compound  case  method  remark  result
N vacancy with added 2 H near the interface of pseudomorphic Al0.25Ga0.75N on GaN(0001)  1.6 Å inside GaN from interface 1, Al₀.₂₅Ga₀.₇₅N/GaN on the (0001) Ga face  HISS  one site in one model; a metastable level in HSE06; the same calculation in HSE06 missed its lab check  ε(+1/0) − E_VBM, GaN 3.90 eV; ε(0/-1) − E_VBM, GaN 3.71 eV
an O vacancy near the interface of Al2SiO5 on GaN(0001)  2.6 Å into the amorphous Al2SiO5 from interface 1, the Ga face, (0001), of GaN against Al2SiO5, at a site bonded to 2 Si  HSE06 hybrid DFT  one site in one model; a metastable level; a nearby site is lower; a lower state of another sort isn't counted; not converged with the cell's size; this method missed its lab check  ε(+1/0) − E_VBM, GaN 2.15 eV; depth of the (+1/0) level below the GaN conduction band minimum 1.06 eV; ε(+1/0) − E_VBM, a-Al₂SiO₅ 2.98 eV; trap depth below the conduction band of amorphous Al₂SiO₅, +1/0 transition 2.74 eV